* tetragonal titanium molybdenum nitride TiMoN (1 0 0) surface in I-4m2, tetragonal, 6.4 Å thick film: PBE mean distance to the closest neighbouring atom 2.041 angstrom, film thickness (nucleus to nucleus) 4.647 angstrom, smallest interatomic separation 1.982 angstrom
* matlockite-type SrFBr in P4/nmm, (100) surface, 8.3 Å film: r2SCAN mean distance to the closest neighbouring atom 2.662 angstrom, film thickness (nucleus to nucleus) 6.653 angstrom, smallest interatomic separation 2.403 angstrom